DFT results

We ran PBEsol on a neutral Ge vacancy (site 1 of 2) in GeSi3 (space group P31m) (72-atom cell, Si-rich) (remark: doubtful) and found that its energy of formation is 3.24 eV.
We ran LC-ωPBE+SOC on Cu2CdGeS2Te2 (space group Fmm2) and found that its computed widest band gap in the vicinity of the Fermi level is 5.425 eV and its computed gap between the highest occupied and lowest unoccupied levels is 5.425 eV.
When the (110) surface plane of Ti3Te4 (space group C2/m) (10.7 Å film) is calculated with HSE06 (remark: doubtful: it includes the strain energy of another functional's geometry), the surface energy per unit area is 0.60 J/m^2.
We ran r2SCAN on substitutional Sr on the K site in RbKZnGe (space group Amm2) (1 in 8) and found that its cell length a is 6.032 angstrom, its lattice parameter b is 10.69 angstrom, its length of lattice vector c is 8.040 angstrom, its average of the 15 shortest interatomic distances from the doping site is 3.872 angstrom and its relative variation of the volume per atom is -1.806 %.
We ran AK13 on a neutral Cu interstitial defect in strontium nitride hydride (space group R-3m) (28-atom cell) and found that its computed widest band gap in the vicinity of the Fermi level is 1.377 eV and its computed gap between the highest occupied and lowest unoccupied levels is 1.377 eV.
When Sc3Ni7B2 (space group C2/m) is calculated with r2SCAN, the cell length a is 8.479 angstrom, the lattice parameter b is 4.895 angstrom and the length of lattice vector c is 7.448 angstrom.
When the (010) surface plane of IrIn3 (space group Pnma) (8.3 Å film) is calculated with HSE06 (remark: doubtful), the D(E) averaged from about 0.2 eV below to about 0.2 eV above EF is 0.372 states/eV per atom.
When the (110) surface of CoCuAl2 (space group Fm-3m) (8.2 Å film) is calculated with HSE06, the D(E) averaged from about 0.2 eV below to about 0.2 eV above EF is 0.357 states/eV per atom.
When a neutral Cu interstitial in kaliochalcite (KH3Cu2S2O10) (36-atom cell, from the pure elements) is calculated with PBEsol, the energy of formation is 1.23 eV.
When substitutional Zn on the Fe site in Mn3FeAl4 (space group P4/mmm) (1 in 4) is calculated with PBEsol, the substitutional energy is 0.75 eV.
We ran PBEsol on Ni substituting for Sc in rock-salt ScS (space group Fm-3m) (1 in 16) (remark: doubtful) and found that its substitutional energy is 2.02 eV.
When SrCaMg5Ag (space group Pm) is calculated with PET-OMat-S (machine-learned potential), the isotropic shear modulus μ (Hill approximation) is 12.49 GPa, the Young's modulus (Voigt–Reuss–Hill average) is 32.47 GPa, the highest phonon frequency at q = 0 for the cell used in the calculation is 235.3 cm-1, the Voigt-Reuss-Hill Poisson ratio ν_VRH is 0.300, the longitudinal wave velocity of the polycrystalline aggregate is 4.002 km s⁻¹ and the aggregate shear-wave velocity VS is 2.139 km s⁻¹.
When substitutional Li on the Zn site in HfCu4Zn4 (space group I4/mmm) (1 in 12) is calculated with r2SCAN, the D(E) averaged from about 0.4 eV below to about 0.4 eV above EF is 0.302 states/eV per atom.
We ran r2SCAN on the (010) surface plane of Co4Pt3Ni (space group Immm) (3.7 Å film) and found that its surface energy per unit area is 2.22 J/m^2.
When substitutional Pt on the Si site (site 3 of 3) in Mg9Si5 (space group P63/m) (1 in 10) is calculated with TM (remark: doubtful: it includes the strain energy of another functional's geometry), the substitutional energy is -0.85 eV.
When the (010) surface plane of SnGeSi (space group Imma) (6.3 Å film, hydrogen-capped) is calculated with HSE06, the E_vac − E_VBM is 4.38 eV.